Computed values

r2SCAN ΔSCF on r2SCAN+rVV10 geometries predicts that a C atom (bonded to 3 H and C; 2.3 Å above the adsorbate-free surface's top heavy atom) of intact adsorbed GaEt3 on hydroxylated α-cristobalite SiO2(101) (single silanols, 4.9 OH/nm²) (coverage 0.61 per nm²) (remark: not checked against measurements) has a carbon 1s core-electron binding energy shift (ΔCEBE) relative to the C site bonded to 3 H and one C in gaseous Ga(C2H5)3 of -0.32 eV, an initial-state part of the C 1s shift (relative to C bonded to 3 H and C in gaseous GaEt3) of 0.36 eV and a final-state (screening) part of the C 1s shift (relative to C bonded to 3 H and C in gaseous GaEt3) of -0.68 eV.